{"formula": "InGa3Sb4", "sg": "P-43m, cubic", "case": "electron transport", "xc": "r2SCAN + SOC", "remark": "The undoped crystal's own electrons and holes change the coefficient by 10 μV/K or more up to 10¹⁸ per cm³ at 600 K and up to 10¹⁹ at 900 K, and the second set's often at heavier doping and lower temperature too. Those values hang on the gap, and on giving electrons and holes the same relaxation time. r2SCAN can close a real gap", "S at carrier concentration 1e+18 cm⁻³ and T = 900 K [μV K⁻¹]": -122, "S at carrier concentration 1e+19 cm⁻³ and T = 900 K [μV K⁻¹]": -199, "S at carrier concentration 1e+20 cm⁻³ and T = 900 K [μV K⁻¹]": -173}
{"formula": "Al2GeO4", "sg": "Ama2, orthorhombic", "case": "300 K", "xc": "r2SCAN", "third-order anharmonic force in classically sampled thermal configurations as a percent of the harmonic force": 15, "% of heat-carrying phonon scattering from 4ph processes": 11, "tunnelling contribution as a percentage of thermal conductivity": 3}